Simulation summary

lanthanum yttrium magnesium nitride LaY2MgN (P4/mmm, no. 123) by r²SCAN => states at the Fermi level 0.74 per eV per atom
manganese palladium germanide Mn2Pd5Ge (Pbam, no. 55) by r²SCAN => largest spin moment within a sphere 4.23 μB, best other order less best altermagnet -4.5 meV per magnetic atom
intermetallic In8Sn3 (C2/m, no. 12) by r²SCAN => interband ε2 (0.5 eV) 112, interband ε2 (0.75 eV) 59, interband ε2 (1 eV) 45, interband ε2 (1.25 eV) 38, interband ε2 (1.5 eV) 38, interband ε2 (2 eV) 22
V12Sn3Ge (Pmmm) by r²SCAN => largest spin moment within a sphere 1.32 μB